formula, space group, system, method, remark, result
wurtzite GaN, -, "point defect Re_Ga, each chemical potential set to the energy per atom of the pure element", HSE, a hybrid suits this metal reservoir poorly; not checked against measurements, formation energy with Fermi level at valence band top (charge 0) 5.12 eV
wurtzite AlN, -, "point defect C_Al, charge +1, C3v symmetry, local vibrational mode: the only one, mostly of atoms other than the defect's C, in a phonon gap", RPBE at r²SCAN's lattice, "its lab check passed, but had no case like this", harmonic wavenumber 610 cm-1
loss of H⁺ from the neutral complex [Sb(C6H4O2)(OH)(H2O)] to give [Sb(C6H4O2)(OH)2]⁻ in water, -, "ligand, in any protonation state: catecholate", ωB97M-V/C-PCM//B3LYP-D4 with no outer waters and a literature proton hydration energy, the same calculation in ωB97M-V/SMD missed its lab check, pKa at 25 °C 5.6
AlCu, C2/m, "migration of a lattice Cu atom into a neighboring V_Cu site, initial site Cu 2a, final site Cu 4i (d_NN = 2.38 Å, to Al), jump distance 2.54 Å, jump vector [0.26, 0, 0.24] in crystal coordinates, unit cell with β = 125°", r²SCAN, not checked against measurements, energy barrier 1.66 eV; energy barrier of the reverse jump 1.51 eV
amorphous SiO2 with 4.1 OH per nm², -, "reaction O-[C3H9Si]* + WCl5 → O-WCl4* + [C3H9Si]Cl at a full inhibitor layer of (dimethylamino)trimethylsilane (bound by SiMe3(NMe2) + H* → SiC3H9* + C2H7N; 2.8 per nm²), 1.45 nm² cell, gas at 10 Pa", transition-state theory on HSE06-D3(BJ)//r²SCAN+rVV10, not checked against measurements; one patch of a glass that a learned potential made; the slab has a lower form; with estimated vibrations, "log10 of the net rate per site in s⁻¹, ignoring competing reactions (250 °C) -13.8; log10 of the net rate per site in s⁻¹, ignoring competing reactions (400 °C) -10.8; log10 of the net rate per site in s⁻¹, ignoring competing reactions (550 °C) -8.9"
wurtzite GaN with Mg on 16.7% of the cation sites and Ge on 16.7% of the cation sites, -, "stress-free, one quasi-random Ga32Mg8Ge8N48 cell", r²SCAN, not checked against measurements, static permittivity perpendicular to c (at fixed strain) 9.69; static permittivity along c (at fixed strain) 10.67
amorphous phase of In-Ga-Zn-O with 2:1:3 cation stoichiometry, -, "In atom (bonded to 6 O; 3.95 Å from the defect) at an O vacancy (charge 0; the missing O was bonded to 2 In, 1 Ga and 1 Zn; nearest metals Ga at 1.7 Å, In at 2.1 Å, In at 2.4 Å, Zn at 2.7 Å and Zn at 2.9 Å)", HSE06 on r²SCAN geometries, "such values missed their lab check, which had only other elements; a learned potential made the glass; it may ionize in a larger cell", quadrupole coupling C_Q of ¹¹⁵In 221 MHz
hydroxylated (-111) surface of monoclinic HfO2 with 2.3 terminal and 2.3 bridging OH groups per nm², -, "surface Hf atom (bonded to 6 O, and to N of the adsorbate; 1.7 Å below the adsorbate-free surface's top heavy atom; one of 2 alike) beside the adsorbed product of the step O-Hf(NMe2)3* → O-Hf(NMe2)(NMeCH2)* + HNMe2 (earlier: Hf(NMe2)4 binds at O-H and loses NMe2 as HNMe2), 0.76 nm⁻² coverage", HSE06 ΔSCF on r²SCAN+rVV10 geometries, "its lab check passed, but had no case like this; its calibration, in a metal, may not carry over; the product may have lower forms; less sure for a transition metal in a compound", "core-level Hf 4f7/2 binding energy (from the vacuum level of the adsorbate-free surface, calibrated to one measured line) 21.21 eV"
Al(C2H5)3* + IrF6* → Al(C2H5)3F* + IrF5* on IrAl(110) (Al/Ir termination), -, -, RPBE//rev-vdW-DF2, this method puts whole depositions too far uphill; a bond is so stretched that an adsorbate may be little more than its pieces; the surface itself rearranges, reaction energy (each species adsorbed separately) -2.50 eV
gas-phase dissociative ionization e⁻ + Ru(allyl)2 → Ru(allyl)⁺ + allyl + 2 e⁻, -, -, r²SCAN-D4//ωB97X-D3(BJ), not checked against measurements; a ground state's spin is unsure, thermochemical threshold energy at 0 K 9.67 eV
protonolysis reaction IrF6(g) + HCl(g) → IrClF5(g) + HF(g), -, -, ωB97M-V on a saddle from the learned potential OrbMol-v2, not checked against measurements; DFT didn't confirm this saddle; strong spin-orbit coupling is left out, "transition-state electronic energy relative to the separated reactants (quartet path, step 1 of 2) 26.9 kJ/mol"
hydroxylated (0001) surface of wurtzite ZnO with 5.6 bridging OH groups per nm², -, "surface O atom (bonded to H and Zn, and to Sn of the adsorbate; donating an H bond to O; 0.5 Å above the adsorbate-free surface's top heavy atom) beside the adsorbed product of the step O-H* + Sn(NMe2)4 → O-Sn(NMe2)3* + HNMe2, 0.92 nm⁻² coverage", PBEsol ΔSCF on r²SCAN+rVV10 geometries, "its lab check passed, but had no case like this; the slab has an unscreened polarization field; the slab's own field lowers the top's lines by roughly 0.2 eV against the substrate's; the product may have lower forms", "core-level O 1s binding energy (from the vacuum level of the adsorbate-free surface, calibrated to one measured line) 534.54 eV; core-level O 1s binding-energy shift (relative to the substrate's own line) 1.01 eV"